{"formula": "OsAl", "sg": "Pm-3m", "case": "P migration by the interstitial mechanism, under 1 bar each of PH3 and H2, as if the solution stayed dilute and no compound formed", "xc": "r2SCAN + harmonic transition-state theory", "remark": "not checked against measurements", "log₁₀[Φ/(atoms m⁻¹ s⁻¹)] at 100 °C": -33.6, "log₁₀[Φ/(atoms m⁻¹ s⁻¹)] at 400 °C": -8.3, "log₁₀[Φ/(atoms m⁻¹ s⁻¹)] at 800 °C": 3.6}
{"formula": "Ta₂N", "sg": "P3̄1m", "case": "Pᵢ migration, P replacing N at rest, the N atom expelled, fastest in-plane direction of (001), under 1 bar of P2 gas, ideal dilute solution, no compound phase", "xc": "r2SCAN+rVV10 + harmonic transition-state theory on rescaled r2SCAN geometries and vibrations", "remark": "not checked against measurements; the lowest interstitial has a host atom off its site, which may take a high barrier to reach; in the undisturbed crystal it would dissolve less, bind to vacancies more strongly and perhaps move faster; one saddle of the network is mostly a move of host atoms, with an assumed prefactor; reaching this path from the most stable site may cost more", "log₁₀[Φ/(atoms m⁻¹ s⁻¹)] at 100 °C": -34.8, "log₁₀[Φ/(atoms m⁻¹ s⁻¹)] at 400 °C": -11.7, "log₁₀[Φ/(atoms m⁻¹ s⁻¹)] at 800 °C": -0.9}
{"formula": "TaSi₂", "sg": "P6₂22", "case": "Nᵢ migration, fast-diffusion direction, which lies in the (001) plane, NH₃/H₂ atmosphere at 1 bar per gas, dilute-limit model excluding compound formation", "xc": "RPBE + harmonic transition-state theory on rescaled r2SCAN geometries and vibrations", "remark": "not checked against measurements; a lower path may have been missed", "log₁₀[Φ/(atoms m⁻¹ s⁻¹)] at 100 °C": -22.5, "log₁₀[Φ/(atoms m⁻¹ s⁻¹)] at 400 °C": -2.1, "log₁₀[Φ/(atoms m⁻¹ s⁻¹)] at 800 °C": 7.6}
{"formula": "RuSi", "sg": "Pm-3m", "case": "Br migration by the interstitial mechanism, on the way Br takes a site of Si and pushes that atom out, under 1 bar of Br2, as if the solution stayed dilute and no compound formed", "xc": "PBEsol + harmonic transition-state theory on rescaled r2SCAN geometries and vibrations", "remark": "not checked against measurements; the small cell strains the interstitial, raising its energy; the small cell strains the saddle, raising its energy; one saddle of the network is mostly a move of host atoms, with an assumed prefactor; the barrier differs much at the rougher settings that chose the path", "log₁₀[Φ/(atoms m⁻¹ s⁻¹)] at 100 °C": -136.2, "log₁₀[Φ/(atoms m⁻¹ s⁻¹)] at 400 °C": -67.6, "log₁₀[Φ/(atoms m⁻¹ s⁻¹)] at 800 °C": -35.8}
{"formula": "PtAl₂", "sg": "Fm3̄m", "case": "Bᵢ migration, B on the Pt sublattice in equilibrium, displaced Pt ejected, ambient 1 bar B₂H₆ plus 1 bar H₂, dilute-limit, compound formation neglected", "xc": "PBEsol + harmonic transition-state theory on rescaled r2SCAN geometries and vibrations", "remark": "not checked against measurements; the lowest interstitial has a host atom off its site, which may take a high barrier to reach; in the undisturbed crystal it would dissolve less, bind to vacancies much more strongly and perhaps move faster; reaching this path from the most stable site may cost more", "log₁₀[Φ/(atoms m⁻¹ s⁻¹)] at 100 °C": -8.1, "log₁₀[Φ/(atoms m⁻¹ s⁻¹)] at 400 °C": 8.1}
{"formula": "Ni", "sg": "Fm3̄m", "case": "Brᵢ migration, ferromagnetic state, Br₂ pressure of 1 bar, extrapolated from the dilute limit, ignoring compound formation", "xc": "PBEsol + harmonic transition-state theory on rescaled RPBE geometries and vibrations", "remark": "not checked against measurements; the small cell strains the interstitial, raising its energy; the small cell strains the saddle, raising its energy", "log₁₀[Φ/(atoms m⁻¹ s⁻¹)] at 100 °C": -73.7, "log₁₀[Φ/(atoms m⁻¹ s⁻¹)] at 400 °C": -33.1, "log₁₀[Φ/(atoms m⁻¹ s⁻¹)] at 800 °C": -14.2}
{"formula": "WSi2", "sg": "I4/mmm", "case": "Cl migration by the interstitial mechanism, in the fastest direction, within the (001) plane, under 1 bar of Cl2, as if the solution stayed dilute and no compound formed", "xc": "r2SCAN + harmonic transition-state theory", "remark": "not checked against measurements", "log₁₀[Φ/(atoms m⁻¹ s⁻¹)] at 100 °C": -123.8, "log₁₀[Φ/(atoms m⁻¹ s⁻¹)] at 400 °C": -60.8, "log₁₀[Φ/(atoms m⁻¹ s⁻¹)] at 800 °C": -31.5}
{"formula": "Re", "sg": "P63/mmc", "case": "C migration by the interstitial mechanism, in the fastest direction, within the (001) plane, under 1 bar each of CH4 and H2, as if the solution stayed dilute and no compound formed", "xc": "RPBE + harmonic transition-state theory on rescaled r2SCAN geometries and vibrations", "remark": "the same calculation in r2SCAN missed its lab check on diffusivities; beyond the dilute limit, so only a formal value", "log₁₀[Φ/(atoms m⁻¹ s⁻¹)] at 800 °C": 11.2}
{"formula": "WN", "sg": "Pm-3m", "case": "O migration by the interstitial mechanism, at rest O takes a site of N and pushes that atom out, under 1 bar of O2, as if the solution stayed dilute and no compound formed", "xc": "RPBE + harmonic transition-state theory on rescaled r2SCAN geometries and vibrations", "remark": "not checked against measurements; the lowest interstitial has a host atom off its site, which may take a high barrier to reach; in the undisturbed crystal it would dissolve less, bind to vacancies much more strongly and perhaps move faster; one hop wasn't confirmed by a DFT saddle, so a barrier may be higher; a lower path may have been missed; reaching this path from the most stable site may cost more; beyond the dilute limit, so only a formal value", "log₁₀[Φ/(atoms m⁻¹ s⁻¹)] at 100 °C": -37.1, "log₁₀[Φ/(atoms m⁻¹ s⁻¹)] at 400 °C": -12.7, "log₁₀[Φ/(atoms m⁻¹ s⁻¹)] at 800 °C": -1.3}
{"formula": "Ni₃Si", "sg": "Pm3̄m", "case": "Brᵢ migration, ground state Br on a Si site with the Si atom pushed out, 1 bar Br₂, dilute limit, no compound formation", "xc": "r2SCAN + harmonic transition-state theory", "remark": "not checked against measurements; the small cell strains the interstitial, raising its energy; the small cell strains the saddle, raising its energy; one saddle of the network is mostly a move of host atoms, with an assumed prefactor; reaching this path from the most stable site may cost more", "log₁₀[Φ/(atoms m⁻¹ s⁻¹)] at 100 °C": -97.5, "log₁₀[Φ/(atoms m⁻¹ s⁻¹)] at 400 °C": -46.3, "log₁₀[Φ/(atoms m⁻¹ s⁻¹)] at 800 °C": -22.5}
{"formula": "Nb₄N₃", "sg": "I4/mmm", "case": "Fᵢ migration, F on the N site with that N atom displaced, fastest direction (nearly isotropic), 1 bar each of HF and H₂, dilute limit, no compound formation", "xc": "RPBE + harmonic transition-state theory on rescaled r2SCAN geometries and vibrations", "remark": "not checked against measurements; the lowest interstitial has a host atom off its site, which may take a high barrier to reach", "log₁₀[Φ/(atoms m⁻¹ s⁻¹)] at 100 °C": -48.6, "log₁₀[Φ/(atoms m⁻¹ s⁻¹)] at 400 °C": -18.9, "log₁₀[Φ/(atoms m⁻¹ s⁻¹)] at 800 °C": -5.0}
{"formula": "Co", "sg": "P63/mmc", "case": "C migration by the interstitial mechanism, ferromagnetic, in the fastest direction, within the (001) plane, under 1 bar each of CH4 and H2, as if the solution stayed dilute and no compound formed", "xc": "PBEsol + harmonic transition-state theory on rescaled RPBE geometries and vibrations", "remark": "the same calculation in RPBE missed its lab check on diffusivities; beyond the dilute limit, so only a formal value", "log₁₀[Φ/(atoms m⁻¹ s⁻¹)] at 800 °C": 14.7}
{"formula": "W", "sg": "Pm3̄n", "case": "Brᵢ migration, HBr and H₂ partial pressures of 1 bar each, dilute-solution approximation, compound formation neglected", "xc": "r2SCAN+rVV10 + harmonic transition-state theory on rescaled r2SCAN geometries and vibrations", "remark": "not checked against measurements; the small cell strains the saddle, raising its energy", "log₁₀[Φ/(atoms m⁻¹ s⁻¹)] at 100 °C": -123.9, "log₁₀[Φ/(atoms m⁻¹ s⁻¹)] at 400 °C": -61.2, "log₁₀[Φ/(atoms m⁻¹ s⁻¹)] at 800 °C": -32.1}
{"formula": "CoSi₂", "sg": "Fm3̄m", "case": "Fᵢ migration, at 1 bar F₂, assuming a dilute solution and no compound formation", "xc": "r2SCAN+rVV10 + harmonic transition-state theory on rescaled r2SCAN geometries and vibrations", "remark": "not checked against measurements; reaching this path from the most stable site may cost more; beyond the dilute limit, so only a formal value", "log₁₀[Φ/(atoms m⁻¹ s⁻¹)] at 100 °C": 6.7, "log₁₀[Φ/(atoms m⁻¹ s⁻¹)] at 400 °C": 12.0, "log₁₀[Φ/(atoms m⁻¹ s⁻¹)] at 800 °C": 14.5}
{"formula": "ZrSi₂", "sg": "Cmcm", "case": "Pᵢ migration, parallel to [100], the direction of highest diffusivity, in P2 gas at 1 bar, treated as a dilute solid solution with no compound phases, at equilibrium P replaces one Si and pushes it off its site", "xc": "r2SCAN + harmonic transition-state theory", "remark": "not checked against measurements; one saddle of the network is mostly a move of host atoms, with an assumed prefactor; a lower path may have been missed", "log₁₀[Φ/(atoms m⁻¹ s⁻¹)] at 100 °C": -24.3, "log₁₀[Φ/(atoms m⁻¹ s⁻¹)] at 400 °C": -5.7, "log₁₀[Φ/(atoms m⁻¹ s⁻¹)] at 800 °C": 3.0}